First-principles data

Pd3Cu7 (space group C2/m) by GGA-PBEsol -> elastic Debye temperature θ_D 344.3 K
SrNiAl2 (space group R3m) by GGA-PBEsol -> elastic Debye temperature θ_D 354.5 K
BaCaAuO2Cl (space group P2/m) by HSE -> elastic Debye temperature θ_D 221.4 K
MgB2S4 (space group I4/m) by GGA-PBEsol -> elastic Debye temperature θ_D 424.9 K